Computed values

CaPtGe [P2$_1$3] was studied in DFT-LDA (remark: doubtful: it includes the strain energy of another functional's geometry), where its formation energy equals -0.8 eV/atom.
Mn2Pt3Ni5 [P4/mmm] was studied in DFT-LDA (remark: doubtful: it includes the strain energy of another functional's geometry), where its formation energy equals 0.0 eV/atom.
Nb$_4$Pd$_3$Pt$_9$ [Cm] was studied in BEEF-vdW, where its formation energy equals -0.6 eV/atom.
ordered Ag$_2$Al$_{0.5}$Ga$_{0.5}$BS$_4$ [C2] was studied in r2SCAN meta-GGA, where its formation energy equals -0.6 eV/atom.
PbAtI [Cm] was studied in BEEF-vdW, where its formation energy equals -0.9 eV/atom.
VHfTaO$_6$ [P4$_2$nm] was studied in HSE06 hybrid DFT, where its formation energy equals -3.1 eV/atom.
Within SevenNet-l3i5 (machine-learned potential), Fe$_3$Ni$_4$Ga [I4/mmm] is found to have a formation energy of -0.2 eV/atom.
Co$_5$Al$_3$Ga$_3$ [Imm2] was studied in OFR2 (remark: doubtful: it includes the strain energy of another functional's geometry), where its formation energy equals -0.4 eV/atom.
RhIn$_6$ [P4/mmm] was studied in r2SCAN meta-GGA, where its formation energy equals -0.1 eV/atom.
Pb3S2Br2 [C2/m] was studied in MACE-MPA-0 (machine-learned potential), where its formation energy equals -0.8 eV/atom.
Within SOGGA, La$_5$TlSe$_4$ [I4/m] is found to have a formation energy of -1.7 eV/atom.
NbW$_3$Co$_2$Ni$_2$Ge$_4$ [Pm] was studied in rMS-RPBEl (remark: doubtful: it includes the strain energy of another functional's geometry), where its formation energy equals -0.2 eV/atom.
MnRuIn$_2$Sn$_2$ [P42$_1$2] was studied in DFT (PBEsol), where its formation energy equals -0.1 eV/atom.
W$_2$Co$_3$Cu$_3$ [R32] was studied in LAK (remark: doubtful: it includes the strain energy of another functional's geometry), where its formation energy equals 0.5 eV/atom.
Within BEEF-vdW, Sc$_4$RhPd$_2$Au [R$\bar{3}$m] (remark: doubtful: it includes the strain energy of another functional's geometry) is found to have a formation energy of -0.9 eV/atom.
Within DFT (PBEsol), NbAs$_2$ [C2/m] is found to have a formation energy of -0.6 eV/atom.